Computed values

r2SCAN meta-GGA gives Ba2Eu3Si7 (P-62m) a largest sphere-integrated spin magnetisation of 6.77 μ_B.
r2SCAN meta-GGA predicts that Y2MnFeSi2 (P-4m2) has a largest sphere-integrated spin magnetisation of 3.33 μ_B.
r2SCAN meta-GGA gives Sc5TiIn6 (Immm) a largest sphere-integrated spin magnetisation of 1.41 μ_B.
r2SCAN+rVV10 gives CsLiUS3 (Cmcm) a largest sphere-integrated spin magnetisation of 1.90 μ_B and an energy change from the most favourable altermagnetic order to the most favourable competing order of -12 meV per magnetic atom.
r2SCAN meta-GGA predicts that YMnGe (P4/nmm) has a largest sphere-integrated spin magnetisation of 3.78 μ_B.
r2SCAN+U predicts that V2SbO6 (P4_2nm) has a largest sphere-integrated spin magnetisation of 1.46 μ_B, an avg. spin splitting (VBM − 1 eV to VBM) of 0.025 eV, an avg. spin splitting (CBM to CBM + 1 eV) of 0.026 eV and an energy change from the most favourable altermagnetic order to the most favourable competing order of 0.6 meV per magnetic atom.
r2SCAN meta-GGA predicts that LiFeP (P4/nmm) has a largest sphere-integrated spin magnetisation of 2.37 μ_B.
r2SCAN meta-GGA predicts that TlRuTeO6 (P312) has a largest sphere-integrated spin magnetisation of 1.50 μ_B.
r2SCAN+rVV10 gives Rb3La3PuSe8 (R-3m) a largest sphere-integrated spin magnetisation of 4.19 μ_B.
r2SCAN meta-GGA gives WCrP2 (Pmc2_1) a largest sphere-integrated spin magnetisation of 1.83 μ_B and an energy change from the most favourable altermagnetic order to the most favourable competing order of -59 meV per magnetic atom.
Experimentally, MnCO3 (calcite, R-3c) has an ordered moment of 5 μB (for Mn). r2SCAN+U gives MnCO3 (P2/c) a largest sphere-integrated spin magnetisation of 4.28 μ_B.
r2SCAN+U predicts that Li2MnCr(PO4)2 (P2_1/m) has a largest sphere-integrated spin magnetisation of 4.24 μ_B.
r2SCAN meta-GGA predicts that ScHf2Fe4Si4 (C2/m) has a largest sphere-integrated spin magnetisation of 2.46 μ_B and an energy change from the most favourable altermagnetic order to the most favourable competing order of -155 meV per magnetic atom.
r2SCAN+U+rVV10 gives TlCdCoCl5 (C2/c) a largest sphere-integrated spin magnetisation of 2.59 μ_B.
r2SCAN meta-GGA gives Ba6Ca2Ru3TaO18 (P3m1) a largest sphere-integrated spin magnetisation of 1.45 μ_B.
r2SCAN meta-GGA gives TiNiGa (P-62m) a largest sphere-integrated spin magnetisation of 0.25 μ_B.